Computed values

zinc-blende boron monophosphide [F-43m, No. 216] / GW (G₀W₀@PBE) / theoretical band gap: 1.94 eV [expt.: band gap 2.0 eV (298 K)]
4H-SiC [P63mc], +2% biaxial strain in the (0001) plane, other dimensions held / GW (G₀W₀@PBE) / theoretical band gap: 2.96 eV [expt.: unstrained SiC (4H, P63mc): band gap 3.23 eV (indirect)]
tetragonal BaGeBr4 [P4/nmm, No. 129] / HSE06@PBE / theoretical band gap: 3.25 eV
tetragonal BaPbHf2O6 [P4/mmm, No. 123], under 5 GPa / DFT (LDA) / theoretical band gap: 3.59 eV